DFT results

Formula, Space group, System, Theory, Nuclear quadrupole coupling constant (NQCC) of gallium-69 [MHz], Voronoi spin population of the atom [electrons]
wurtzite gallium nitride, "P6₃mc, hexagonal", "complex of a native N interstitial and Al replacing Ga, charge +1, spin 1, about Cs symmetry, nucleus: Ga with 4 N at 1.96 Å, 2.92 Å from the atom with the most spin", PBEsol on HSE06 geometries, 2.50, 0.003